Task: estimate the DFT-r2SCAN result for Co$_{2}$Ni$_{2}$Pt [C2/m].
Answer: DOS at the Fermi level 0.95 per eV per atom

Task: estimate the DFT-r2SCAN result for HfIrPtZn [I-4m2].
Answer: DOS at the Fermi level 0.26 per eV per atom

Q: What does DFT-r2SCAN give for La$_{2}$Mg$_{4}$IrAu [Amm2]?
A: The DOS at the Fermi level is 0.52 per eV per atom.

Task: estimate the DFT-r2SCAN result for Sr$_{2}$Ca$_{8}$Mg [P4/mmm].
Answer: DOS at the Fermi level 1.20 per eV per atom

Task: estimate the DFT-r2SCAN result for YPdAl$_{3}$ [P2$_{1}$/m].
Answer: DOS at the Fermi level 0.37 per eV per atom

Task: estimate the DFT-r2SCAN result for TaNb$_{14}$Rh [P4/mmm].
Answer: DOS at the Fermi level 1.05 per eV per atom

Q: What does DFT-r2SCAN give for Ba6Au3In [P21/m]?
A: The DOS at the Fermi level is 0.75 per eV per atom.

Q: What does DFT-r2SCAN give for YAg3Pd4O12 [Im-3]?
A: The DOS at the Fermi level is 0.47 per eV per atom.

Q: What does DFT-r2SCAN give for ordered Ti$_{3}$Ga$_{1.5}$Al$_{0.5}$ [P2$_{1}$/m]?
A: The DOS at the Fermi level is 0.49 per eV per atom.

Q: What does DFT-r2SCAN give for V$_{6}$W$_{3}$Ru [P2$_{1}$/m]?
A: The DOS at the Fermi level is 0.60 per eV per atom.

Task: estimate the DFT-r2SCAN result for HfTaNiSi$_{2}$ [C2/m].
Answer: DOS at the Fermi level 0.44 per eV per atom

Q: What does DFT-r2SCAN give for YPd$_{3}$Si$_{2}$ [C2/m]?
A: The DOS at the Fermi level is 0.43 per eV per atom.

Task: estimate the DFT-r2SCAN result for La$_{3}$Zn$_{8}$Al$_{3}$ [Immm].
Answer: DOS at the Fermi level 0.54 per eV per atom

Task: estimate the DFT-r2SCAN result for Y$_{3}$NiSi$_{3}$ [Imm2].
Answer: DOS at the Fermi level 0.53 per eV per atom

Task: estimate the DFT-r2SCAN result for La2AgGa4Al3 [P-4m2].
Answer: DOS at the Fermi level 0.23 per eV per atom

Task: estimate the DFT-r2SCAN result for Nb$_{3}$SiC [Cmcm].
Answer: DOS at the Fermi level 0.44 per eV per atom

Task: estimate the DFT-r2SCAN result for Nb$_{2}$V$_{3}$Ni [R$\bar{3}$m].
Answer: DOS at the Fermi level 1.09 per eV per atom

Q: What does DFT-r2SCAN give for CePdIn$_{5}$ [P4/mmm]?
A: The DOS at the Fermi level is 0.54 per eV per atom.

Q: What does DFT-r2SCAN give for RhPtGe$_{4}$ [C2/c]?
A: The DOS at the Fermi level is 0.33 per eV per atom.

Task: estimate the DFT-r2SCAN result for CrIr$_{2}$Pt [P4/mmm].
Answer: DOS at the Fermi level 0.75 per eV per atom

Task: estimate the DFT-r2SCAN result for BaSrAu$_{2}$In$_{2}$ [P$\bar{3}$m1].
Answer: DOS at the Fermi level 0.81 per eV per atom

Task: estimate the DFT-r2SCAN result for Ti2FeCo [P4/mmm].
Answer: DOS at the Fermi level 0.44 per eV per atom

Q: What does DFT-r2SCAN give for TiTc$_{4}$Al [Cmmm]?
A: The DOS at the Fermi level is 0.38 per eV per atom.

Q: What does DFT-r2SCAN give for Ta$_{6}$Nb$_{5}$Pt [Immm]?
A: The DOS at the Fermi level is 0.88 per eV per atom.